BiAlO3 (P-1) by r2SCAN => mass density 6.29 g/cm³, E_hull (compound itself excluded from the hull) 89 meV/atom, E_coh 5.09 eV/atom [experimental value: BiAlO3 (perovskite, R3c): density 8.201 g/cm³ (from unit-cell volume)]
AlTiS3 (Cm) by r²SCAN+rVV10 => mean atomic volume 18.1 Å3/atom
SrMo6Se6 (P-1) by r²SCAN+rVV10 => mass density 6.45 g/cm³, E_hull (compound itself excluded from the hull) -2 meV/atom, E_coh 4.97 eV/atom
MnMoO4 (P21) by r²SCAN+U => maximum local magnetic moment 3.38 μB, J_s 0.89 T
V2Os2H3 (Pbam) by r2SCAN => mean atomic volume 8.5 Å3/atom
Ti2FePd (Fm-3m) by r2SCAN => mean atomic volume 14.8 Å3/atom
FePd2 (I4/mmm) by r2SCAN => formation energy per atom -0.16 eV/atom
Ti4Te5 (C2/m) by r²SCAN+rVV10 (remark: the magnetic order is undecided) => net spin moment 0.44 μB per atom
beta-BBO (BaB2O4) by r2SCAN => calculated E_g^dir 5.53 eV
Sr7Ni2Pd15 (P-3m1) by r2SCAN => bulk modulus B_0 94 GPa
AgHf2Se4 (P63/mmc) by r²SCAN+rVV10 => net spin moment 0.00 μB per atom
Cr2Ga3Si (P4mm) by r2SCAN => net spin moment 0.00 μB per atom
UReO6 (P2_12_12_1) by r²SCAN+rVV10 => formation energy per atom -2.46 eV/atom
FeTiO3F (P2_1) by r²SCAN+U => bulk modulus B_0 174 GPa
Cu5FeRh6O13 (P-6m2) by r²SCAN+U => calculated E_g^dir 0.77 eV
YScO3 (P6_3cm) by r2SCAN => net spin moment 0.00 μB per atom